compound; symmetry; case; functional; computed electronic band gap [eV]
Hf-Ti-Nb-Sn compound HfTiNbSn; P4mm; -1.6% biaxial strain in the (001) plane; HSE06; 0.00
PoSe₃; Im-3m; +0.75% biaxial strain in the (001) plane; PBEsol; 0.00